Simulation summary

HISS predicts that a neutral Ta-on-Nb antisite in TaNbCo3Al3 (P4mm) (32-atom cell) has an electronic density of states near the Fermi level (within about 0.4 eV) of 0.341 states/eV per atom, a spin polarization around the Fermi energy of 7.77 %, a total spin magnetic moment of the cell of 19.76 Bohr magnetons and a maximum local spin moment of 2.187 Bohr magnetons.
ωB97X predicts that gadolinium oxide (Gd2O3) (C2/m) has a net magnetic moment μ of 2.80 μB/atom.
r2SCAN+SOC gives a BaYIn2(110) slab (P4/mmm) (film thickness 8.3 Å) a work function of 3.07 eV.
rSCAN gives a SrAg2Te2(100) slab (I4/mmm) (film thickness 8.4 Å) a calculated electronic band gap of 0.78 eV.
DFT (PBEsol) gives a V8Ni(100) slab (I4/mmm) (film thickness 4.3 Å) a calculated electronic band gap of 0.00 eV.
r2SCAN meta-GGA predicts that S substituting for O (site 2 of 3) in Ag6Mo2O7F3Cl (P3m1) (1 in 14) has a length of lattice vector a of 7.498 Å, a unit cell dimension c of 5.966 Å, an average distance from the dopant site to its nearest neighbor of 2.283 Å and a per-atom volume change ΔV/V0 of 2.512 %.
DFT-LDA gives a Fe3As(111) slab (Pm-3m) (film thickness 8.3 Å) a net magnetic moment μ of 1.27 μB/atom.
r2SCAN meta-GGA gives a Sb_Te center (next to 1 Pt and 2 V) in a sheet of PtV2Te6 (sublattice concentration 1/18) a length of lattice vector a of 3.703 Å, a b lattice parameter of 19.78 Å, a distance between the outermost atomic planes of 3.784 Å, an average distance from the impurity site to the 3 nearest atoms of 2.754 Å and a per-atom area change ΔA/A0 of -0.367 %.